VAu4 in I4/mmm, +3% biaxial strain in the (001) plane
functional: LDA
DOS within ~0.2 eV of EF: 0.632 states/eV per atom
energy difference ΔE with respect to the unstrained lattice: 12.30 meV/atom
mean biaxial stress (tension positive): 3.749 GPa

ZrGeO4 in I4_1/a
functional: PET-OMAD-S (machine-learned potential)
VRH shear modulus G: 89.71 GPa
VRH Young's modulus: 236.6 GPa
C11: 396.5 GPa
C12: 171.1 GPa
C13: 133.0 GPa
C33: 314.7 GPa